Computed values

DFT (r2SCAN) predicts that Si4AsN3O2 in Cc (P1 order with 31% unlike pairs) has a cell volume per atom of 13 Å3/atom. hybrid DFT (HSE06) gives Ca5Ga2P4 in Cmce (under an applied pressure of 2 GPa) a calculated band gap of 0.0 eV. DD-RSH-CAM gives HfS2O6 in P-3m1 a strong-absorption edge at α = 10 × 10⁴ cm⁻¹ of 7.979 eV, a R at 589 nm of 6.701 %, a n at 589 nm of 1.699, an extinction coefficient k at 589 nm of 0.000, a n at 193 nm of 1.933 and an extinction coefficient k at 193 nm of 0.000. HSEsol predicts that BaIrPb in P4/nmm has a calculated band gap of 0.0 eV.